First-principles data

La1 Pd3 (space group I4/mmm) by phonons alone in r²SCAN, at 300 K -> electron λ_mfp (300 K, r2SCAN) 5.1 nm
sodium tin bromide (space group P63) by r²SCAN+rVV10 -> computed electronic band gap 2.30 eV
Br3 I3 Na1 (space group P1) by DD-RSH-CAM with spin-orbit coupling -> computed smallest vertical gap relative to the band gap E_g, both from DD-RSH-CAM 0.00 eV
cesium azide (space group C2/m) by r²SCAN+rVV10 (remark: without LO-TO splitting) -> highest optical phonon frequency at Γ 2079 cm-1; vs expt.: CsN3 (I4/mcm): highest zone-centre phonon 2022 cm⁻¹ (azide antisymmetric stretch (nu3), infrared active)
Bi1 Li1 Se2 (space group I41/amd) by r²SCAN -> volumetric mass density 6.34 g/cc, formation energy with respect to competing phases 26 meV per atom, cohesive energy 3.02 eV atom⁻¹
NiMnIn2O6 (space group R3) by r²SCAN+U -> electron DOS mass 2.92 mₑ, smallest vertical gap to the next band up among states near the conduction band edge 0.58 eV, lightest principal electron mass 1.13 mₑ, largest principal value of the conduction-band effective mass tensor 1.60 mₑ, interband spacing to the next-higher band at the electron band edge 0.86 eV, density of states effective mass of holes m_dh 3.91 mₑ
FePtP6 (space group C2/m) by HSE -> computed smallest valence-to-conduction band separation at the same k-point 0.58 eV
copper(I) cyanide (space group R3m) by r²SCAN+D4 -> cell volume per atom 15.2 Å3/atom
Ca4LaN3 (space group R-3m) by GGA-PBEsol -> ρ_ph(300 K) along the most conductive axis 12.02 μΩ cm, electrical resistivity anisotropy ratio (max/min) 37.06, electron-phonon resistivity at 77 K in the Ziman approximation 1.76 μΩ cm, temperature coefficient of resistivity (TCR) due to electron-phonon scattering at 300 K 0.40 % per K, electron mean free time in the Drude model at 300 K 51.5 fs, PBEsol plasma energy 2.31 eV
CaLu2Te2Br4 (space group C2/m), start: r²SCAN by GW (G0W0 from r²SCAN) -> computed electronic band gap 3.48 eV
Re2BeSi (space group Fm-3m) by r²SCAN -> volumetric mass density 13.92 g/cc, cohesive energy 5.88 eV atom⁻¹, DOS(E_F) 0.84 per eV per atom
Cl1 Ga1 S1 (space group Pnnm) by r²SCAN+D4 -> computed Kane energy at the minimum direct band gap 0.00 eV